Calculated properties

formula, space group, case, functional, daylight transmission [%], solar transmittance [%], spectral selectivity
MoKO3, Pm-3m, thickness: 50, FDTD, 72.2, 44.8, 1.61